formula, symmetry, system, method, net spin moment [μB/atom]
CrMn3Ge4, R3, "[0001] axis strained by -3.6%, remaining dimensions unchanged", PBEsol, 0.75
VZn2Ge, P4/mmm, -, r2SCAN, 0.41